First-principles data

1. LiMg2ReN4 (space group Pmn21), at a temperature of 600 K: r2SCAN lattice contribution to the thermal conductivity parallel to a 6.3 W/m·K, κph ∥ b 6.9 W/m·K, phonon thermal conductivity parallel to c 8.3 W/m·K
2. BaC4O4 (space group I4/mcm), at a temperature of 300 K: r2SCAN κ_lat 3.5 W/m·K, lattice contribution to thermal conductivity in the isotopically pure limit 3.5 W/m·K, lattice thermal conductivity κL for 100 nm grains 2.4 W/m·K, thermal diffusivity due to phonons 2.0 mm²/s, constant-volume heat capacity 1.74 MJ/(m³ K), heat-capacity-weighted relative anharmonic linewidth (% of phonon frequency) 2.8
3. MnCrVSe4 (space group Cm), at a temperature of 300 K: r2SCAN (remark: metallic, and in good metals electrons carry most of the heat; the lattice part leaves out scattering by electrons, so may be too high) κ_lat 3.2 W/m·K, lattice contribution to thermal conductivity in the isotopically pure limit 3.3 W/m·K, lattice thermal conductivity κL for 100 nm grains 2.4 W/m·K, thermal diffusivity due to phonons 1.7 mm²/s, constant-volume heat capacity 1.94 MJ/(m³ K), heat-capacity-weighted relative anharmonic linewidth (% of phonon frequency) 1.7
4. tetragonal As2O5, at a temperature of 600 K: r2SCAN κ_lat 2.5 W/m·K, lattice contribution to thermal conductivity in the isotopically pure limit 2.6 W/m·K, lattice thermal conductivity κL for 100 nm grains 2.3 W/m·K, thermal diffusivity due to phonons 0.85 mm²/s, constant-volume heat capacity 3.00 MJ/(m³ K), heat-capacity-weighted relative anharmonic linewidth (% of phonon frequency) 4.3
5. LaInTe2 (space group Amm2), at 300 K: r²SCAN+rVV10 lattice contribution to the thermal conductivity parallel to a 1.5 W/m·K, κph ∥ b 1.7 W/m·K, phonon thermal conductivity parallel to c 0.81 W/m·K
6. WCo7 (space group P-6m2), at a temperature of 600 K: r2SCAN (remark: metallic, and in good metals electrons carry most of the heat; by PBEsol, their part is 27 W/(m K) at 300 K; the lattice part leaves out scattering by electrons, so may be too high) κ_lat 4.1 W/m·K, lattice contribution to thermal conductivity in the isotopically pure limit 4.1 W/m·K, lattice thermal conductivity κL for 100 nm grains 3.5 W/m·K, thermal diffusivity due to phonons 1.1 mm²/s, constant-volume heat capacity 3.66 MJ/(m³ K), heat-capacity-weighted relative anharmonic linewidth (% of phonon frequency) 2.1
7. CoMnO4 (space group Pmc21), at a temperature of 600 K: r²SCAN+U+rVV10 lattice contribution to the thermal conductivity parallel to a 72 W/m·K, κph ∥ b 64 W/m·K, phonon thermal conductivity parallel to c 2.2 W/m·K
8. MgSc2O4 (space group Fd-3m), at a temperature of 300 K: r2SCAN κ_lat 23 W/m·K, lattice contribution to thermal conductivity in the isotopically pure limit 23 W/m·K, lattice thermal conductivity κL for 100 nm grains 11 W/m·K, thermal diffusivity due to phonons 8.8 mm²/s, constant-volume heat capacity 2.62 MJ/(m³ K), heat-capacity-weighted relative anharmonic linewidth (% of phonon frequency) 1.1
9. UMoO5 (space group Pcca), at 300 K: r²SCAN+U κ_lat 7.1 W/m·K, lattice contribution to thermal conductivity in the isotopically pure limit 7.1 W/m·K, lattice thermal conductivity κL for 100 nm grains 5.0 W/m·K, thermal diffusivity due to phonons 3.0 mm²/s, constant-volume heat capacity 2.33 MJ/(m³ K), heat-capacity-weighted relative anharmonic linewidth (% of phonon frequency) 2.0
10. NbS2Br2 (space group C2/m), at a temperature of 300 K: r²SCAN+rVV10 lattice contribution to the thermal conductivity parallel to a 5.7 W/m·K, κph ∥ b 7.8 W/m·K, phonon thermal conductivity parallel to c 1.5 W/m·K
11. Mg14ZnCoO16 (space group P4/mmm), at 300 K: r²SCAN+U lattice contribution to the thermal conductivity parallel to a 26 W/m·K, κph ∥ b 26 W/m·K, phonon thermal conductivity parallel to c 28 W/m·K
12. SrLa2ZrO6 (space group R3), at 600 K: r2SCAN lattice contribution to the thermal conductivity parallel to a 2.7 W/m·K, κph ∥ b 2.7 W/m·K, phonon thermal conductivity parallel to c 2.0 W/m·K
13. Na2Cu2TeO6 (space group C2/m), at a temperature of 300 K: r2SCAN lattice contribution to the thermal conductivity parallel to a 6.4 W/m·K, κph ∥ b 11 W/m·K, phonon thermal conductivity parallel to c 4.1 W/m·K
14. YMn3(BO3)4 (space group R3), at a temperature of 600 K: r²SCAN+U κ_lat 2.4 W/m·K, lattice contribution to thermal conductivity in the isotopically pure limit 2.4 W/m·K, lattice thermal conductivity κL for 100 nm grains 2.2 W/m·K, thermal diffusivity due to phonons 0.69 mm²/s, constant-volume heat capacity 3.54 MJ/(m³ K), heat-capacity-weighted relative anharmonic linewidth (% of phonon frequency) 4.1
15. BaMg3(P2O7)2 (space group P21/c), at a temperature of 300 K: r2SCAN κ_lat 2.9 W/m·K, lattice contribution to thermal conductivity in the isotopically pure limit 3.0 W/m·K, lattice thermal conductivity κL for 100 nm grains 2.2 W/m·K, thermal diffusivity due to phonons 1.3 mm²/s, constant-volume heat capacity 2.25 MJ/(m³ K), heat-capacity-weighted relative anharmonic linewidth (% of phonon frequency) 1.7
16. NaTlS2 (space group R-3m), at a temperature of 300 K: r2SCAN κ_lat 1.4 W/m·K, lattice contribution to thermal conductivity in the isotopically pure limit 1.4 W/m·K, lattice thermal conductivity κL for 100 nm grains 1.2 W/m·K, thermal diffusivity due to phonons 0.79 mm²/s, constant-volume heat capacity 1.77 MJ/(m³ K), heat-capacity-weighted relative anharmonic linewidth (% of phonon frequency) 7.3